Computed values

At the r2SCAN+D3(BJ) level, Zn substituting for Ag in YAgS2 in P3m1 (1 in 9) shows a substitution energy of 0.68 eV.
According to optPBE-vdW, Sb substituting for Ni in Ni2In3 in P-3m1 (1 in 12) (remark: doubtful) has a substitution energy of 2.21 eV.
At the MACE-MPA-0 (machine-learned potential) level, N substituting for Sn (next to 2 Si and 2 Sn) in SiSn in P1 (1 in 16) shows a substitution energy of 0.05 eV.
At the PBEsol level, P substituting for N (site 4 of 4) in In2Ga3AlN6 in R3 (1 in 12) shows a substitution energy of 1.41 eV.
According to r2SCAN+D3(BJ), Cd substituting for Ag (site 1 of 3) in Pt3Ag5 in R-3m (1 in 20) has a substitution energy of -0.58 eV.
According to optB86b-vdW, Ni substituting for Rh in LaRhC2 in P41 (1 in 8) (remark: doubtful: it includes the strain energy of another functional's geometry) has a substitution energy of 0.14 eV.
According to BLYP, Cs substituting for Ba (site 1 of 2) in Ba2ZnO3 in C2/c (1 in 8) (remark: doubtful: it includes the strain energy of another functional's geometry) has a substitution energy of 3.93 eV.
At the r2SCAN level, As substituting for Sn (site 3 of 4) in MgLa2Sn9 in P4/mmm (1 in 18) shows a substitution energy of -0.09 eV.
According to mBEEF, Ru substituting for Si in B20 nickel monosilicide in P2_13 (1 in 16) (remark: doubtful: it includes the strain energy of another functional's geometry) has a substitution energy of -1.20 eV.
According to SOGGA11, Nb substituting for W (next to 6 Se) in W3MoSe3Te5 in P3m1 (1 in 9) (remark: doubtful: it includes the strain energy of another functional's geometry) has a substitution energy of -1.24 eV.
According to PET-OMat-S+D3(BJ) (machine-learned potential), V substituting for Hf in HfS3 in P21/m (1 in 8) has a substitution energy of 2.83 eV.
At the PBEsol level, In substituting for Cd in Cu2CdGeTe4 in I-42m (1 in 5) (remark: doubtful) shows a substitution energy of 0.25 eV.
According to vdW-DF3-opt1, Pb substituting for Nb (5-fold site) in BaNb4O6 in P4/mmm (1 in 16) (remark: doubtful: it includes the strain energy of another functional's geometry) has a substitution energy of 5.12 eV.
At the r2SCAN level, vanadium substituting for Zr in magnesium fluorozirconate (MgZrF6) in Fm-3m (1 in 4) shows a substitution energy of 5.09 eV.
According to r2SCAN+SOC, Cl substituting for B in TaAlB in C2/c (1 in 10) (remark: doubtful: it includes the strain energy of another functional's geometry) has a substitution energy of 6.28 eV.
At the BEEF-vdW level, Ta substituting for Ni in dinickel boride (Ni2B) in I4/mcm (1 in 16) (remark: doubtful: it includes the strain energy of another functional's geometry) shows a substitution energy of 0.10 eV.
According to vdW-DF-cx, Cd substituting for Li in Rb2LiAs in Cmcm (1 in 8) (remark: doubtful: it includes the strain energy of another functional's geometry) has a substitution energy of 0.80 eV.
At the HSE06+D3(BJ) level, B substituting for C in ZnC in P-3m1 (1 in 18) shows a substitution energy of 0.06 eV.
According to HSE06, Ga substituting for Cu in CuO in P42/mmc (1 in 16) has a substitution energy of -2.12 eV.
According to r2SCAN+SOC, Ta substituting for Ti (3-fold site) in Ti8SiC3 in R-3m (1 in 16) has a substitution energy of 0.40 eV.
According to r2SCAN, Sn substituting for Ga (site 2 of 3) in Sr2Rh3PtGa4 in P-4m2 (1 in 16) has a substitution energy of 0.30 eV.
According to HSE06, La substituting for Ba in BaCu in R-3m (1 in 14) has a substitution energy of 0.20 eV.
According to r2SCAN+SOC, In substituting for Si in pentaniobium trisilicide (Nb5Si3) in P6_3/mcm (1 in 12) (remark: doubtful: it includes the strain energy of another functional's geometry) has a substitution energy of 2.20 eV.
According to rVV10, Sn substituting for Se in 2H-tungsten(IV) selenide (1 in 16) has a substitution energy of 2.75 eV.